DFT results

* C15H15N3O3S (space group P-1): r2SCAN+rVV10 electron occupation of the 2p subshell per carbon atom 2.8, normalized first moment of the occupied C 2p projected density of states about the VBM -4.69 eV, electron occupation of the 1s subshell per hydrogen atom 0.6, normalized first moment of the occupied H 1s projected density of states about the VBM -5.91 eV, electron occupation of the 2p subshell per oxygen atom 4.7, normalized first moment of the occupied O 2p projected density of states about the VBM -3.01 eV